DFT results

[r2SCAN on HSE06 geometries] β-silicon nitride, Os_Si center, net charge -1, electron spin 1/2, roughly Cs local symmetry: total spin-up minus spin-down population of the N atoms = 0.29 electrons, total spin-up minus spin-down population of the Os atoms = 0.63 electrons, total spin-up minus spin-down population of the Si atoms = 0.08 electrons